compound & space group & case & theory & remark & result \\
\hline
Cu2CoSn & Fm-3m & - & r2SCAN meta-GGA & - & volume 13.7 A^3/atom \\
PdPtS4O10 & P-1 & - & rVV10 & - & lowest zone-center optical phonon frequency (negative if imaginary) 59.66 cm-1 \\
HfSn3S5Se3 & Pm & on the lattice of TiSn3S5Se3 & r2SCANh & doubtful: the step to a band edge, which was taken from another method's bands, may not hold here & calculated minimum direct energy gap 0.976 eV \\
CuCdS$_{2}$ & No. 160 & - & DFT (PBEsol) & - & density of states within about 0.2 eV of the Fermi energy 0.530 states/eV per atom \\